Computed values

With r²SCAN, we obtain for Sc3PS2 (Immm, #71) a magnetic moment of 0.00 μB/atom. Calculations on Al4Se3 (Pnnm, #58) with r²SCAN+rVV10 yield a formation energy of -0.46 eV/atom. With r²SCAN+U, we obtain for Mn5VO8 (P-1, #2) a shear modulus of 54 GPa and a Young's modulus of 141 GPa. Calculations on Sc2CuGa3 (Pmm2, #25) with r²SCAN yield a width of the hyperbolic range of photon energy of 0.00 eV, a chroma C* of 6, a lightness L* of 76.3, a redness a* of 1, a yellowness b* of 6 and a least plasma energy over polarisations of 3.90 eV. With r²SCAN, we obtain for Zr3Fe8Sn (R3m, #160) a magnetic moment of 1.33 μB/atom. Calculations on Cu3Mg2SbO6 (R-3c, #167) with HSE yield a magnetic moment of 0.00 μB/atom. Calculations on Hf8C3N2 (C2/m) with isotropic Eliashberg theory in r²SCAN yield a superconducting temperature by isotropic Eliashberg theory of 0.1 K. With r²SCAN+rVV10, we obtain for a (001)-oriented surface of CdSbSe2Cl (Pnma, #62) a surface energy of 0.33 J/m2. Calculations on AcN (actinium nitride) (P6_3mc, #186) with Boltzmann equation in r²SCAN yield a share of the lattice thermal conductivity that is tunnelling between modes at 300 K by the Boltzmann equation in r2SCAN of 0.19 %, a ratio of the best direction's lattice thermal conductivity to the worst's at 300 K by the Boltzmann equation in r2SCAN of 1.33, a lattice thermal conductivity in its worst direction at 300 K by the Boltzmann equation in r2SCAN of 23.77 W/(m K), a mean width of the phonons, as a share of their frequency, at 300 K by the Boltzmann equation in r2SCAN of 0.73 % and a mean lattice thermal conductivity in r2SCAN at 300 K of 26.4 W/(m K). Calculations on Ti4AlC3 (P6_3/mmc, #194) with r²SCAN yield a formation energy of -0.91 eV/atom. With HSEsol, we obtain for Ca2PdH4 (I4/mmm, #139) (remark: without LO-TO splitting) a highest zone-center phonon of 1833 cm-1. With r²SCAN, we obtain for Ca2Pd2Cu (Immm, #71) a width of the hyperbolic range of photon energy of 0.00 eV, a chroma C* of 3, a lightness L* of 74, a redness a* of 3, a yellowness b* of 1 and a least plasma energy over polarisations of 4.17 eV.